Calculated properties

Formula  System  Theory  Remark  Result
clean Cu(111) surface  O atom (bonded to H and C) of intact adsorbed EtCOOH, adsorbate coverage of 1.14 per nm²  RPBE ΔSCF on r2SCAN+rVV10 geometries  its lab check passed, but had no case like this  O 1s core-electron binding energy (CEBE) from EF on a scale anchored to one measured line 533.47 eV
amorphous InGaZnO4 with 6.9 OH per nm²  surface O atom (bonded to H and 2 Zn, and to Mg of the adsorbate; 0.3 Å below the adsorbate-free surface's top heavy atom; one of 2 alike) beside intact adsorbed MgCp2, coverage 0.86 per nm²  r2SCAN ΔSCF on r2SCAN+rVV10 geometries  its lab check passed, but had no case like this; one small patch, and a learned potential made the glass; the surface is metastable, as it has a lower form; partly dissociated, with a bond stretched by over 18%; a bond of the surface opens  O 1s core-electron binding energy (CEBE) from the adsorbate-free substrate's vacuum level on a scale anchored to one measured line 536.40 eV; O 1s binding energy shift relative to the substrate peak 1.85 eV; initial-state contribution to the substrate-referenced oxygen 1s binding-energy shift 0.56 eV; O 1s XPS shift due to final-state effects, measured from the substrate's own peak 1.29 eV